Computed values

Calculations on O vacancy in YB3O6 in Ibam (site 16k at 0.15 0.4 0.15) with DD-RSH-CAM yield a (0/2+) CTL above the VBM of 5.08 eV, a (0/2+) CTL below the CBM of 4.06 eV, a (-/0) CTL above the VBM of 7.81 eV, a (-/0) CTL below the CBM of 1.33 eV, a (2-/-) CTL above the VBM of 8.14 eV and a (2-/-) CTL below the CBM of 1.00 eV.
Calculations on an interstitial H atom in calcium copper sulfide (CaCu2S2) in P-3m1 with r²SCAN with HSE06 band edges yield a (0/+) CTL above the VBM of 0.95 eV, a (0/+) CTL below the CBM of 1.47 eV, a (-/0) CTL above the VBM of 1.19 eV and a (-/0) CTL below the CBM of 1.23 eV.
Calculations on Tm on Ba's site in Ba4Nb2O9 in P63/m (site 4f at 1/3 2/3 0.14) with hybrid DFT (HSE06) (remark: 4f levels left out) yield a (0/+) CTL above the VBM of 4.23 eV, a (0/+) CTL below the CBM of 0.93 eV, a (-/0) CTL above the VBM of 4.45 eV and a (-/0) CTL below the CBM of 0.71 eV.
With hybrid DFT (HSE06), we obtain for an Y–Y defect pair (Y(La)–Y(La)) in hexagonal La2O3 a (0/+) CTL above the VBM of 0.58 eV, a (0/+) CTL below the CBM of 4.72 eV, a (-/0) CTL above the VBM of 5.17 eV and a (-/0) CTL below the CBM of 0.14 eV.
With r²SCAN+rVV10 with HSE06 band edges, we obtain for a Bi antisite on the Ac site in rubidium actinium bismuth sulfide (Rb3Ac2BiS6) in C2/m (remark: further charges may be stable) a (4-/0) CTL above the VBM of 2.98 eV and a (4-/0) CTL below the CBM of 0.78 eV.
With hybrid DFT (HSE06), we obtain for interstitial H in open-framework Si (Si24) in Cmcm a (-/+) CTL above the VBM of 0.67 eV and a (-/+) CTL below the CBM of 0.36 eV.
With hybrid DFT (HSE06), we obtain for Ba on Hf's site next to Lu on Hf's site in monoclinic HfO2 in P21/c (remark: the host may rearrange around Ba_Hf–Lu_Hf(0); the host may rearrange around Ba_Hf–Lu_Hf(-1)) a (-/0) CTL above the VBM of 0.84 eV and a (-/0) CTL below the CBM of 4.85 eV.
Calculations on an Al-on-Mg substitution in CaMg3GeN4 in Cm (site 2a at 0.79 0 0.15) with DD-RSH-CAM yield a (0/+) CTL above the VBM of 2.88 eV and a (0/+) CTL below the CBM of 0.02 eV.
Calculations on a Se-on-As substitution in anorpiment (As2S3) (site 2i at 0.06 0.14 0.33) with hybrid DFT (HSE06) yield a (0/+) CTL above the VBM of 1.14 eV, a (0/+) CTL below the CBM of 1.50 eV, a (-/0) CTL above the VBM of 1.32 eV and a (-/0) CTL below the CBM of 1.32 eV.
Calculations on a La-on-Ca substitution in barium calcium zinc phosphide (BaCaZnP2) in Cmc2_1 with r²SCAN+rVV10 with HSE06 band edges yield a (0/+) CTL above the VBM of 1.18 eV and a (0/+) CTL below the CBM of 0.02 eV.
With hybrid DFT (HSE06), we obtain for a Nd-on-Sr substitution in Sr3B2S6 in C2/c (site 8f at 0.16 0.49 0.59) (remark: further charges may be stable; 4f levels left out) a (0/+) CTL above the VBM of 2.71 eV and a (0/+) CTL below the CBM of 0.59 eV.
Calculations on Te vacancy in rock-salt PbTe in Fm-3m with r²SCAN+rVV10 with HSE06 band edges (remark: further charges may be stable) yield a (0/2+) CTL above the VBM of 0.69 eV and a (0/2+) CTL below the CBM of 0.46 eV.
Calculations on a N vacancy in Ga27As26N in P1 with DD-RSH-CAM yield a (-/+) CTL above the VBM of 0.74 eV and a (-/+) CTL below the CBM of 0.44 eV.
With hybrid DFT (HSE06), we obtain for O on N's site next to Zn on Al's site in wurtzite AlN in P63mc a (0/+) CTL above the VBM of 0.21 eV and a (0/+) CTL below the CBM of 5.39 eV.
Calculations on an O-on-P substitution in potassium beryllium phosphide (K4BeP2) in R-3m with hybrid DFT (HSE06) yield a (0/+) CTL above the VBM of 1.63 eV and a (0/+) CTL below the CBM of 0.26 eV.
With r²SCAN with HSE06 band edges, we obtain for a F-on-S substitution in Cu2In2TeS3 in C2 (site 4c at 0.25 0.73 0.73) (remark: further charges may be stable) a (-/+) CTL above the VBM of 0.94 eV and a (-/+) CTL below the CBM of 0.10 eV.